Simulation summary

| compound | space group | case | functional | remark | result | measured |
|---|---|---|---|---|---|---|
| CsHg2Se2Te2Tl | C2 | - | LAK | - | cell volume per atom 41.1 A^3/atom | - |
| Mo2S5Se3Ta2 | P3m1 | neutral S-on-Se antisite (site 2 of 3), 48 atoms per supercell, pure elements as reference | r2SCAN+D3(BJ) | - | formation energy E_f -0.44 eV | - |
| As4Ca3EuGe2 | Cm | - | r2SCAN | - | computed band gap 0.00 eV | - |
| Y4PdNi | C2/c | (001) surface, 5.1 Å film | AM05 | - | electron work function 2.09 eV | - |
| BaPd2Al9 intermetallic | P6/mmm | neutral Al-on-Pd antisite, 24 atoms per supercell, pure elements as reference | SevenNet-0 (machine-learned potential) | - | formation energy E_f 2.67 eV | - |
| V7Ru5 intermetallic | Cmmm | (010)-oriented surface, 18.9 Å thick | PBEsol | - | electron work function 4.83 eV | - |
| Sr2Cu4GeP3 | P-4m2 | neutral Cu vacancy (site 2 of 3), 40-atom cell | HSE06 | - | near-Fermi-level density of states (DOS, window half-width ≈ 0.4 eV) 0.265 states/eV per atom | - |
| ordered GaP0.25Sb0.75 | Cm | - | LAK | - | near-Fermi-level density of states (DOS, window half-width ≈ 0.4 eV) 0.036 states/eV per atom | - |
| corundum O3V2 | R-3c | - | PBEsol+DMFT | - | highest long-lived on-site d-electron moment in the paramagnetic (PM) phase 1.084 μB; largest instantaneous d-shell magnetic moment 1.886 μB | - |
| delta-NOTa | - | neutral Ta vacancy, 30-atom supercell | HSE12s | - | computed largest energy gap near the Fermi level 2.140 eV; computed HOMO-LUMO gap 2.140 eV; total spin magnetic moment of the cell 3 μB; largest local spin magnetic moment μ_spin 1.548 μB | undoped NOTa (P21/c): band gap = 2.5 eV |
| Cd3ZnS3Te | P1 | Ag substituting for Cd (site 2 of 6), 1 in 12 | r2SCAN | - | unit-cell parameter a 4.078 Å; unit-cell parameter b 9.513 Å; c-axis lattice parameter 11.07 Å; average of the 4 shortest interatomic distances from the doping site 2.638 Å; volume change per atom -0.875 % | - |
| BaCa2Mg2Sn2 intermetallic | R-3m | Mg-site Zn, 1-in-8 replacement | r2SCAN | - | near-Fermi-level density of states (DOS, window half-width ≈ 0.4 eV) 0.204 states/eV per atom | - |
| La2AgCu3Al4 | P-4m2 | neutral La-on-Al antisite (site 1 of 3), 30-atom cell | r2SCAN | - | mean radial displacement of the defect's first coordination shell (positive outward) 0.241 Å; max. displacement of host atoms 0.246 Å | - |
| B1 ScSe(110) surface | - | 21.0 Å thick | PBEsol | - | electron work function 3.21 eV | - |
| FePt2 | I41/amd | (001) surface, 5.7 Å film | HSE06 | - | near-Fermi-level density of states (DOS, window half-width ≈ 0.2 eV) 0.521 states/eV per atom; largest local spin magnetic moment μ_spin 3.772 μB | - |
| PtSe4Te | P-1 | two-dimensional crystal, 2L | rVV10 | - | cleaving energy 0.47 J/m2 | - |
| MoPd3Se8 (molybdenum palladium selenide) | R-3 | - | SevenNet-l3i5 (machine-learned potential) | - | shear modulus (VRH average) 15.35 GPa; polycrystalline Young's modulus (Hill) 43.48 GPa; frequency of the highest optical mode at Γ in the computed cell 191.0 cm⁻¹; enthalpy of mixing ΔH_mix from the Pa-3 end members PdSe2 and MoSe2 -14.97 meV atom⁻¹; Voigt-Reuss-Hill Poisson ratio ν_VRH 0.416; longitudinal acoustic velocity (polycrystalline average) 3.878 km s⁻¹ | - |
| Sr(111) surface | Im-3m | 13.5 Å thick | PBEsol+D3(BJ) | doubtful: it includes the strain energy of another functional's geometry | surface formation energy 0.56 J/m2 | - |
| cubic Hf3N4 | I-43d | Hf-site Pt, 1-in-12 replacement | r2SCAN | - | average of the 8 shortest interatomic distances from the doping site 2.349 Å; volume change per atom 3.738 % | - |
| Ga5AlP4As2 | Pm | - | r2SCAN+rVV10 | - | formation energy from the elements -0.51 eV atom⁻¹ | - |
| Ag4SSe | P4mm | Cu substituting for Ag, 1 in 16 | r2SCAN | - | computed largest energy gap near the Fermi level 0.795 eV; computed HOMO-LUMO gap 0.795 eV | - |
| RuPtO4 (ruthenium platinum oxide) | P2_1/c | neutral B at an interstitial site, 24-atom supercell | HSE06 | - | near-Fermi-level density of states (DOS, window half-width ≈ 0.4 eV) 0.170 states/eV per atom | - |
| wurtzite BP | P6_3mc | B-site Pd, 1-in-36 replacement | r2SCAN+rVV10 | - | computed largest energy gap near the Fermi level 0.233 eV; computed HOMO-LUMO gap 0.000 eV | undoped BP (zincblende, F-43m): band gap = 2.1 eV (300 K) |
| beta-Cl3CrRb(100) surface | C2/m | 6.0 Å thick | SOGGA | not the ground state; doubtful: it includes the strain energy of another functional's geometry | surface formation energy 0.13 J/m2 | - |